Computed values

Task: estimate the DFT (PBEsol) result for MoHfN2O2 in C2/m.
Answer: V/N 13.6 Å3/atom